{"compound": "α-quartz silicon dioxide", "system": "N atom occupying an O lattice site adjacent to interstitial H, charge state +1, total spin 1/2, approximate point group C1", "method": "PBEsol on HSE06 geometries", "total spin population on the H atoms [electrons]": 0.04, "total spin population on the N atoms [electrons]": 0.66, "total spin population on the O atoms [electrons]": 0.31, "total spin population on the Si atoms [electrons]": -0.01}
{"compound": "monoclinic HfO2", "space_group": "P21/c", "system": "interstitial H next to interstitial H, charge +1, spin 1/2, about C1 symmetry", "method": "r²SCAN on HSE06 geometries", "remark": "this charge is never the stable one", "total spin population on the H atoms [electrons]": 0.01, "total spin population on the Hf atoms [electrons]": 0.64, "total spin population on the O atoms [electrons]": 0.35}